Calculated properties

Cd1 Se3 Te3 Zn5 [P3m1, no. 156]
functional: PBEsol
G_VRH: 20.65 GPa
isotropic Young's modulus in the Voigt–Reuss–Hill (VRH) scheme: 54.84 GPa
elastic modulus C11: 80.42 GPa
elastic modulus C12: 40.92 GPa
elastic modulus C13: 32.83 GPa
elastic modulus C33: 104.7 GPa

Ag1 Al1 Te2 [P3m1, no. 156]
functional: SevenNet-0 (machine-learned potential)
G_VRH: 7.30 GPa
isotropic Young's modulus in the Voigt–Reuss–Hill (VRH) scheme: 20.60 GPa
elastic modulus C11: 47.06 GPa
elastic modulus C12: 33.22 GPa
elastic modulus C13: 32.50 GPa
elastic modulus C33: 58.46 GPa

C2 Nb1 Si1 [P3m1, no. 156]
functional: PET-MAD-S 1.6 (machine-learned potential)
G_VRH: 103.2 GPa
isotropic Young's modulus in the Voigt–Reuss–Hill (VRH) scheme: 263.8 GPa
elastic modulus C11: 351.1 GPa
elastic modulus C12: 90.32 GPa
elastic modulus C13: 126.0 GPa
elastic modulus C33: 409.8 GPa

Al1 As3 Ga6 P4 [R3m, no. 160]
functional: MACE-MPA-0 (machine-learned potential)
G_VRH: 40.58 GPa
isotropic Young's modulus in the Voigt–Reuss–Hill (VRH) scheme: 103.7 GPa
elastic modulus C11: 139.1 GPa
elastic modulus C12: 51.70 GPa
elastic modulus C13: 42.58 GPa
elastic modulus C33: 146.3 GPa

I2 Sn1 Sr1 [P-3m1, no. 164]
functional: SevenNet-l3i5 (machine-learned potential)
G_VRH: 6.04 GPa
isotropic Young's modulus in the Voigt–Reuss–Hill (VRH) scheme: 16.36 GPa
elastic modulus C11: 27.25 GPa
elastic modulus C12: 13.47 GPa
elastic modulus C13: 12.41 GPa
elastic modulus C33: 38.89 GPa

Ag1 S1 Te1 Tl1 [P1, no. 1]
functional: PET-OMat-S (machine-learned potential)
G_VRH: 12.73 GPa
isotropic Young's modulus in the Voigt–Reuss–Hill (VRH) scheme: 34.29 GPa
Poisson's ratio (Voigt–Reuss–Hill average): 0.346
polycrystalline longitudinal sound velocity: 2.930 km s⁻¹
speed of sound (shear waves, polycrystal): 1.421 km s⁻¹
elastic Debye temperature θD: 151.2 K

P3 Rb3 Y2 [R-3m, no. 166]
functional: PET-OMAD-S (machine-learned potential)
G_VRH: 5.57 GPa
isotropic Young's modulus in the Voigt–Reuss–Hill (VRH) scheme: 15.36 GPa
elastic modulus C11: 44.60 GPa
elastic modulus C12: 24.08 GPa
elastic modulus C13: 8.81 GPa
elastic modulus C33: 27.98 GPa

N1 Ti1
functional: PET-OMAD-S (machine-learned potential)
G_VRH: 166.3 GPa
isotropic Young's modulus in the Voigt–Reuss–Hill (VRH) scheme: 417.1 GPa
elastic modulus C11: 594.8 GPa
elastic modulus C12: 126.8 GPa
elastic modulus C44: 131.9 GPa
Poisson's ratio (Voigt–Reuss–Hill average): 0.254
expt.: shear modulus = 176.2 GPa, Young's modulus = 440 GPa, C11 = 625 GPa (cubic), C12 = 165 GPa (cubic), C44 = 170 GPa (cubic), Poisson's ratio = 0.19 (polycrystal, 298 K)